Computed values

| crystal | symmetry | system | theory | remark | electron band mass [m_0] | experimental value |
|---|---|---|---|---|---|---|
| Bi5SbSeTe8 | - | 2D sheet, ε_biax = -1% in plane | r²SCAN | - | 0.12 | - |
| trigonal Zn2CaN2 | No. 164 | - | r²SCAN | - | 0.15 | - |
| orthorhombic MgBaTe2O7 | No. 40 | uniaxially strained by +3% along [100] | LAK | - | 1.00 | - |
| Ba2HfTiO6 | Fm-3m | - | r²SCAN | - | 0.68 | - |
| ordered GaSe0.5S0.5 | - | 2D sheet | PBE+D3(BJ) | - | 0.19 | - |
| Pb2BiTaO6 | Amm2 | -0.75% biaxial strain in the (001) plane | GGA-PBE | - | 0.52 | - |
| cubic KBr | No. 221 | - | WC | - | 0.32 | KBr (Fm-3m): electron mass 0.7 m_e (polaron mass, cyclotron resonance) |
| rhombohedral ordered Ge0.2Si0.8C | No. 160 | (0001) in-plane biaxial strain of +1.5% | GGA-PBE | - | 0.33 | - |
| monoclinic Ta2ScYO8 | No. 3 | uniaxially strained by +1.6% along [010] | GGA-PBEsol | doubtful | 1.68 | - |
| KNaBr2 | P-3m1 | - | GGA-PBEsol | - | 0.34 | - |
| ordered InTe0.5Se0.5 | - | 2D sheet, ε_biax = +1% in plane | r²SCAN | - | 0.44 | - |
| LaLuAl2O6 | I-42m | - | GGA-PBEsol | - | 0.73 | - |
| P-AuBr | - | (001) in-plane biaxial strain of +1.2% | r2SCAN+D3(BJ) | - | 0.79 | - |
| monoclinic Ti2ZrPb3O9 | No. 6 | - | DFT-LDA | doubtful | 1.00 | - |
| MgZnCl4 | P-4m2 | -1% uniaxial strain along [110] | DFT-LDA | - | 0.41 | - |
| trigonal Zn3Pb3SSe5 | No. 156 | - | GGA-PBE | doubtful: the gap is so narrow that the bands may be inverted | 0.99 | - |
| hexagonal Rb4PF | No. 187 | - | RPBE | - | 0.23 | - |
| orthorhombic HfO2 | No. 29 | - | GGA-PBE | - | 2.00 | - |
| SnSiO4 | C2 | +2% uniaxial strain along [001] | MS2 | - | 0.63 | - |
| triclinic Si2As3PO14 | No. 1 | (001) in-plane biaxial strain of -1% | RPBE | - | 0.51 | - |
| double perovskite BiNaCs2I6 | - | (111) in-plane biaxial strain of +1.5% | GGA-PBE | doubtful | 0.34 | - |
| monoclinic ordered Sn0.75Ge0.25O | No. 4 | (010) in-plane biaxial strain of -3% | rev-vdW-DF2 | - | 0.33 | - |
| orthorhombic MnCd3Te4 | No. 25 | (001) in-plane biaxial strain of +3% | r²SCAN | - | 0.14 | - |
| rhombohedral Al3P3N8 | No. 166 | - | GGA-PBE | - | 0.29 | - |